Simulation summary

formula	space group	method	remark	result	observed
Sn₂SiGeO₈	Immm	rigid-ion Morse (force field)	-	polycrystalline shear modulus in the Voigt-Reuss-Hill approximation 129.4 GPa; Young's modulus (Voigt–Reuss–Hill average) 331.9 GPa; νH 0.282; polycrystalline longitudinal sound velocity 8.273 km/s; isotropic aggregate VS 4.560 km/s; θD from the mean sound velocity 694.0 K	-
titanium gallium arsenide (Ti₆GaAs)	P-6m2	SevenNet-l3i5 (machine-learned potential)	-	polycrystalline shear modulus in the Voigt-Reuss-Hill approximation 23.62 GPa; Young's modulus (Voigt–Reuss–Hill average) 67.05 GPa; second-order elastic constant C11 165.6 GPa; second-order elastic constant C12 139.5 GPa; second-order elastic constant C13 113.3 GPa; second-order elastic constant C33 183.9 GPa	-
lead strontium titanium oxide (PbSrTi₂O₆)	Pmm2	PBE	-	polycrystalline shear modulus in the Voigt-Reuss-Hill approximation 39.62 GPa; Young's modulus (Voigt–Reuss–Hill average) 97.15 GPa; νH 0.226; polycrystalline longitudinal sound velocity 4.389 km/s; isotropic aggregate VS 2.611 km/s	-
In3BP4	P-43m	GFN1-xTB (tight binding)	-	polycrystalline shear modulus in the Voigt-Reuss-Hill approximation 25.99 GPa; Young's modulus (Voigt–Reuss–Hill average) 70.27 GPa; second-order elastic constant C11 105.0 GPa; second-order elastic constant C12 66.28 GPa; second-order elastic constant C44 31.63 GPa; νH 0.352	-
Sc-Ru-Zn-Ga compound Sc₄RuZnGa₂	R-3m	PET-OMAD-S (machine-learned potential)	-	polycrystalline shear modulus in the Voigt-Reuss-Hill approximation 41.71 GPa; Young's modulus (Voigt–Reuss–Hill average) 109.3 GPa; second-order elastic constant C11 169.0 GPa; second-order elastic constant C12 66.53 GPa; second-order elastic constant C13 48.50 GPa; second-order elastic constant C33 196.0 GPa	-
titanium molybdenum nitride (TiMoN₂)	P-3m1	PET-OMat-S (machine-learned potential)	-	polycrystalline shear modulus in the Voigt-Reuss-Hill approximation 182.2 GPa; Young's modulus (Voigt–Reuss–Hill average) 454.2 GPa; second-order elastic constant C11 478.8 GPa; second-order elastic constant C12 153.5 GPa; second-order elastic constant C13 210.0 GPa; second-order elastic constant C33 624.3 GPa	-
Al₃PAsSb	Imm2	PET-MAD-S 1.6+D3(BJ) (machine-learned potential)	-	polycrystalline shear modulus in the Voigt-Reuss-Hill approximation 36.91 GPa; Young's modulus (Voigt–Reuss–Hill average) 93.34 GPa; νH 0.265; HV (empirical estimate) 5.573 GPa; polycrystalline longitudinal sound velocity 5.664 km/s; isotropic aggregate VS 3.205 km/s	-
Nb₄TiC₂N₃	R-3m	PET-MAD-S 1.6 (machine-learned potential)	-	polycrystalline shear modulus in the Voigt-Reuss-Hill approximation 115.5 GPa; Young's modulus (Voigt–Reuss–Hill average) 301.6 GPa; second-order elastic constant C11 399.7 GPa; second-order elastic constant C12 160.0 GPa; second-order elastic constant C13 207.2 GPa; second-order elastic constant C33 376.2 GPa	-
barium calcium niobium oxide (BaCaNb₂O₆)	P4mm	MACE-MPA-0 (machine-learned potential)	-	polycrystalline shear modulus in the Voigt-Reuss-Hill approximation 64.22 GPa; Young's modulus (Voigt–Reuss–Hill average) 168.2 GPa; second-order elastic constant C11 237.2 GPa; second-order elastic constant C12 130.3 GPa; second-order elastic constant C13 73.86 GPa; second-order elastic constant C33 291.4 GPa	-
molybdenum vanadium nitride (Mo₂VN₃)	Cmc2₁	MACE-MPA-0 (machine-learned potential)	-	polycrystalline shear modulus in the Voigt-Reuss-Hill approximation 155.9 GPa; Young's modulus (Voigt–Reuss–Hill average) 406.6 GPa; νH 0.304; polycrystalline longitudinal sound velocity 8.231 km/s; isotropic aggregate VS 4.369 km/s; θD from the mean sound velocity 682.8 K	-
Mn-Au-Ni-In compound MnAuNiIn	P-43m	PET-OMat-S (machine-learned potential)	-	polycrystalline shear modulus in the Voigt-Reuss-Hill approximation 17.59 GPa; Young's modulus (Voigt–Reuss–Hill average) 50.04 GPa; highest phonon frequency at q = 0 for the cell used in the calculation 233.2 1/cm; energy relative to the ordered F-43m structure 2.450 meV/atom	-
CuCoBC	Amm2	PET-OMat-S (machine-learned potential)	-	polycrystalline shear modulus in the Voigt-Reuss-Hill approximation 59.75 GPa; Young's modulus (Voigt–Reuss–Hill average) 163.4 GPa; νH 0.367; polycrystalline longitudinal sound velocity 6.263 km/s; isotropic aggregate VS 2.870 km/s; θD from the mean sound velocity 475.3 K	-
tantalum phosphide (TaP)	I4₁md	PBEsol	-	polycrystalline shear modulus in the Voigt-Reuss-Hill approximation 125.3 GPa; Young's modulus (Voigt–Reuss–Hill average) 315.9 GPa; second-order elastic constant C11 375.3 GPa; second-order elastic constant C12 181.0 GPa; second-order elastic constant C13 144.6 GPa; second-order elastic constant C33 307.3 GPa	-
hafnium zirconium vanadium nitride (HfZrVN₃)	Imm2	MACE-MPA-0 (machine-learned potential)	-	polycrystalline shear modulus in the Voigt-Reuss-Hill approximation 124.1 GPa; Young's modulus (Voigt–Reuss–Hill average) 318.0 GPa; νH 0.281; polycrystalline longitudinal sound velocity 6.744 km/s; isotropic aggregate VS 3.722 km/s; θD from the mean sound velocity 551.9 K	-
Pd-Pt-Ni compound PdPt₄Ni₃	P4mm	EAM (force field)	-	polycrystalline shear modulus in the Voigt-Reuss-Hill approximation 62.81 GPa; Young's modulus (Voigt–Reuss–Hill average) 172.2 GPa; second-order elastic constant C11 291.0 GPa; second-order elastic constant C12 196.7 GPa; second-order elastic constant C13 196.7 GPa; second-order elastic constant C33 246.2 GPa	-
KSrI3	P4/mbm	PBE	-	polycrystalline shear modulus in the Voigt-Reuss-Hill approximation 5.20 GPa; Young's modulus (Voigt–Reuss–Hill average) 13.84 GPa; second-order elastic constant C11 17.74 GPa; second-order elastic constant C12 14.00 GPa; second-order elastic constant C13 6.15 GPa	-
fluorite-type cobalt disilicide	Fm-3m	MACE-MPA-0 (machine-learned potential)	-	polycrystalline shear modulus in the Voigt-Reuss-Hill approximation 72.92 GPa; Young's modulus (Voigt–Reuss–Hill average) 194.3 GPa; second-order elastic constant C11 240.9 GPa; second-order elastic constant C12 169.9 GPa; second-order elastic constant C44 117.6 GPa; νH 0.333	Young's modulus 160 GPa, C11 225 GPa (single crystal, 298 K, ultrasonic), C12 138 GPa (single crystal, 298 K, ultrasonic), C44 84 GPa (single crystal, 298 K, ultrasonic)
cubic lead titanate	Pm-3m	PBE	-	polycrystalline shear modulus in the Voigt-Reuss-Hill approximation 90.93 GPa; Young's modulus (Voigt–Reuss–Hill average) 232.1 GPa; second-order elastic constant C11 282.1 GPa; second-order elastic constant C12 118.6 GPa; second-order elastic constant C44 97.64 GPa	C11 234 GPa (cubic paraelectric, 783 K), C44 62 GPa (cubic paraelectric, 783 K); PbTiO3 (P4mm): Young's modulus 81 GPa (298 K)
2H-silicon	-	PBEsol	doubtful	polycrystalline shear modulus in the Voigt-Reuss-Hill approximation 60.50 GPa; Young's modulus (Voigt–Reuss–Hill average) 149.4 GPa; νH 0.235; HV (empirical estimate) 9.136 GPa; polycrystalline longitudinal sound velocity 8.659 km/s; isotropic aggregate VS 5.098 km/s	Si (Fd-3m): shear modulus 64.1 GPa, Young's modulus 179 GPa, longitudinal speed of sound 8.43 km/s (approximate); Si (cubic, Fd-3m): transverse speed of sound 5.344 km/s (0 K); Si (diamond, Fd-3m): Knoop hardness 1150 kgf/mm² (300 K); Si (phase not stated): Poisson's ratio 0.22 (isotropic average)
GeCuPF	P4/mmm	PET-MAD-S 1.6 (machine-learned potential)	-	polycrystalline shear modulus in the Voigt-Reuss-Hill approximation 43.92 GPa; Young's modulus (Voigt–Reuss–Hill average) 113.2 GPa; second-order elastic constant C11 125.9 GPa; second-order elastic constant C12 40.95 GPa; second-order elastic constant C13 57.61 GPa; second-order elastic constant C33 312.3 GPa	-
lithium calcium aluminum arsenide (LiCaAlAs₂)	Pmmm	PET-OMat-S (machine-learned potential)	-	polycrystalline shear modulus in the Voigt-Reuss-Hill approximation 12.27 GPa; Young's modulus (Voigt–Reuss–Hill average) 32.99 GPa	-
cubic manganese hexafluorozirconate	Fm-3m	MACE-MPA-0 (machine-learned potential)	-	polycrystalline shear modulus in the Voigt-Reuss-Hill approximation 25.08 GPa; Young's modulus (Voigt–Reuss–Hill average) 68.32 GPa; second-order elastic constant C11 173.8 GPa; second-order elastic constant C12 36.75 GPa; second-order elastic constant C44 10.79 GPa; νH 0.362	-
Pd-Mn compound PdMn₂	P-3m1	PET-OMat-S (machine-learned potential)	not the ground state	polycrystalline shear modulus in the Voigt-Reuss-Hill approximation 60.36 GPa; Young's modulus (Voigt–Reuss–Hill average) 143.8 GPa; second-order elastic constant C11 197.2 GPa; second-order elastic constant C12 62.64 GPa; second-order elastic constant C13 -0.68 GPa; second-order elastic constant C33 188.6 GPa	-
calcium strontium niobium oxide (CaSrNb₂O₆)	P4/mmm	MACE-MPA-0 (machine-learned potential)	-	polycrystalline shear modulus in the Voigt-Reuss-Hill approximation 68.24 GPa; Young's modulus (Voigt–Reuss–Hill average) 181.9 GPa; second-order elastic constant C11 354.0 GPa; second-order elastic constant C12 97.78 GPa; second-order elastic constant C13 93.88 GPa; second-order elastic constant C33 354.8 GPa	-